formula  system  functional  remark  result
TaCl$_{5}$ on GaN(0001) terminated by a 3:1 mix of OH and H$_{2}$O on the top Ga atoms  non-dissociative adsorption, θ = 0.95 nm⁻²  r2SCAN+rVV10  the slab has an unscreened polarization field; the surface is metastable, as it has a lower form; a bond of the surface opens  shortest bond length between an Ta atom of the adsorbate and an O atom of the surface 1.90 Å; shortest O-H···Cl hydrogen bond length, from surface H to acceptor Cl 1.95 Å; largest change in Ta-Cl bond length on adsorption 0.180 Å
amorphous In-Zn mixed oxide with a molar In-to-Zn ratio of 2:1  O atom (bonded to 3 In and 1 Zn; 3.10 Å from the defect) at interstitial H (charge -1; as H on metal; nearest metals Zn at 2.0 Å, In at 2.0 Å, Zn at 2.0 Å, Zn at 2.3 Å and Zn at 3.1 Å)  r2SCAN  such values missed their lab check; a learned potential made the glass; it may ionize in a larger cell; usually not the lowest form at this charge  ¹⁷O NMR quadrupolar coupling parameter C_Q 1.71 MHz; asymmetry parameter η of the electric field gradient tensor 0.78
hydroxylated tetragonal SrTiO$_{3}$(001) surface with SrO termination in reconstructed form, carrying OH that bridge two Sr and lattice OH, after 3.3 HF per nm² have adsorbed  1.21 nm² supercell  r2SCAN+rVV10  from a provisional projection  mean H-O ICOHP for added H bonded to 1 O -8.98 eV; ⟨ICOBI⟩(H–O), added H, CN_O = 1 0.71
a-Ru$_{45}$Si$_{30}$N$_{25}$  quenched from the melt  PBEsol  its elements have begun to separate, so it may depend on the cell's size; not fully relaxed; a learned potential made the glass  smallest distance between two nitrogen atoms 2.38 Å; shortest N–Si distance 1.68 Å; shortest N–Ru distance 1.84 Å; smallest distance between two silicon atoms 2.44 Å; shortest Si–Ru distance 2.25 Å; smallest distance between two ruthenium atoms 2.46 Å
reaction HCOOH* → HCO* + OH* on Ir(111) precovered with 1.9 hfac per nm²  1.61 nm² cell, hfac: hexafluoroacetylacetonate  optB88-vdW//rev-vdW-DF2  the same calculation in rev-vdW-DF2 missed its lab check on clean surfaces' barriers  energy barrier for the surface reaction from the adsorbed initial state 0.54 eV
the reaction Ti(CH3CH(CH3)O)* + H* → Ti* + CH3CH(CH3)OH* on Si/Ti-terminated Ti5Si3(0001)  -  optB88-vdW//rev-vdW-DF2  this method puts whole depositions too far uphill; the program warned about an electronic state  reaction energy with each species adsorbed separately 2.51 eV
the reaction BH3* → BH2* + H* on Mo(110) precovered with 2.3 acac per nm²  1.75 nm² cell, acac: acetylacetonate  rev-vdW-DF2  this method missed its lab check on clean surfaces' barriers; the layer has a lower arrangement that the search missed; the barrier may be too high, as the path starts above the reactants' lowest state; the clean surface's cell may differ in width  TS energy shift, covered minus clean surface, gas-referenced 0.11 eV
I-covered Si(100) at 5.1 I atoms/nm², starting from the clean p(2×2) buckled-dimer surface  1.18 nm² supercell  rev-vdW-DF2//r2SCAN+rVV10  r2SCAN+rVV10 missed its lab check on level shifts  surface-modification-induced change in vacuum level relative to the electrostatic potential at the slab center 0.14 eV